DFT results

According to r2SCAN+rVV10, GaCl3 in C2/m, monoclinic has an electron effective mass along b of 0.60 m0, a me* along [10−1] of 0.66 m0 and an effective mass of electrons at an angle of 21° to the normal of the ab plane of 0.70 m0. According to r2SCAN+rVV10, CsH4I3 in C2/m, monoclinic has a conduction-band effective mass at 20° from [101] of 0.30 m0 and an electron effective mass along b of 2.7 m0. According to r2SCAN+rVV10, C18H16N4O2S in P1, triclinic has a conduction-band effective mass at 2° from [110] of 3.6 m0, a conduction-band effective mass at 12° from [1−10] of 10 m0 and an effective mass of electrons at an angle of 2° to the normal of the ab plane of 35 m0. At the r2SCAN+rVV10 level, KPb2AcCl8 in Pmmm, orthorhombic shows an effective electron mass in the c direction of 0.38 m0, an effective electron mass in the a direction of 0.39 m0 and an electron effective mass along b of 0.97 m0. According to r²SCAN, Rb6Be8O11 in P-1 has a conduction-band effective mass at 9° from [110] of 0.46 m0, a conduction-band effective mass at 9° from [1−1−1] of 0.53 m0 and a conduction-band effective mass at 13° from [101] of 0.58 m0. According to r²SCAN, Cs3Pm(PO4)2 in P-3m1, trigonal has an effective mass of electrons in the (001) plane of 0.72 m0 and an effective electron mass in the c direction of 0.68 m0. According to r²SCAN, Mg2ZnSnF8 in Cmmm, orthorhombic has an effective electron mass in the c direction of 0.57 m0, an electron effective mass along b of 0.89 m0 and an effective electron mass in the a direction of 0.91 m0. According to r²SCAN, SrF3 in P2_1/m, monoclinic has an effective electron mass in the a direction of 1.3 m0. According to r2SCAN+rVV10, CuAlTe2 in I-42d, tetragonal has an effective mass of electrons in the (001) plane of 0.45 m0 and an effective electron mass in the c direction of 0.36 m0. According to r²SCAN, AuGeP in R3m has an effective mass of electrons in the (001) plane of 0.19 m0 and an effective electron mass in the c direction of 0.17 m0. According to r2SCAN+rVV10, MgZnSn2As4 in I-4, tetragonal has an effective mass of electrons in the (001) plane of 0.064 m0 and an effective electron mass in the c direction of 0.064 m0. According to r²SCAN, SrAlSiN3 in P2_1, monoclinic has a conduction-band effective mass at 2° from [10−1] of 0.62 m0, an electron effective mass along b of 0.96 m0 and a conduction-band effective mass at 2° from [101] of 1.2 m0. According to r2SCAN+rVV10, Li2USn3Se6 in C2/m, monoclinic has a conduction-band effective mass at 2° from [101] of 5.0 m0, an electron effective mass along b of 7.9 m0 and a conduction-band effective mass at 4° from [10−1] of 16 m0. At the r2SCAN+rVV10 level, CsK2Np3S8 in Pc, monoclinic shows an electron effective mass along b of 3.6 m0 and an electron effective mass along a direction 2° from [001] of 4.4 m0. According to r2SCAN+rVV10, TlPb2LaS4 in P2/m, monoclinic has an electron effective mass along b of 0.35 m0, a conduction-band effective mass at 10° from [101] of 0.82 m0 and a conduction-band effective mass at 11° from [10−1] of 2.3 m0. At the r2SCAN+U level, LiNiAcF6 in P312, trigonal shows an effective mass of electrons in the (001) plane of 36 m0 and an effective electron mass in the c direction of 14 m0.